First-principles data

Calculations on an H atom (neighbours Ga at 1.54 Å (which has 4 O); nearest O at 2.46 and 2.53 Å) at interstitial H (charge -1; as H on metal; nearest metals Ga at 1.5 Å, Zn at 2.3 Å, Ga at 2.5 Å, Ga at 2.9 Å and Zn at 3.0 Å) in am-InGaZnO4 with LAK on r2SCAN geometries (remark: such values missed their lab check, which had only other elements; a learned potential made the glass; the structure isn't a minimum in HSE06; usually not the lowest form at this charge) yield a C_Q (e²qQ/h) of ²H of 0.082 MHz and an EFG asymmetry parameter η of 0.06.